Within r2SCAN with a full core hole, an O atom (neighbours Zn at 2.03 Å (which has 4 O), In at 2.17 Å (5 O), In at 2.18 Å (5 O), In at 2.31 Å (5 O)) in amorphous In-Zn oxide (In:Zn = 2:1) (defect-free, quenched sample 4, 1 eV broadening, energy scale calibrated to ZnO's measured peak) (remark: such values missed their lab check; a learned potential made the glass) is found to have an onset of the O K-edge absorption (where the cross-section reaches 0.25 Mb) of 531.76 eV, a centroid of the O K-edge absorption (over 528 to 548 eV) of 537.98 eV, a peak energy of the O K-edge absorption (1st of 2 peaks) of 533.9 eV and a peak energy of the O K-edge absorption (2nd of 2 peaks) of 536.6 eV.
Within binary-encounter-Bethe (BEB) theory on G0W0 levels//ωB97X-D3(BJ), gaseous Ti(CF3)Cl3 (name: trichloro(trifluoromethyl)titanium) (remark: not checked against measurements) is found to have a total electron-impact ionization cross section at 100 eV of 17.5 Å², a total electron-impact ionization cross section at 200 eV of 14.6 Å², a total electron-impact ionization cross section at 500 eV of 8.95 Å² and a total electron-impact ionization cross section at 1000 eV of 5.53 Å².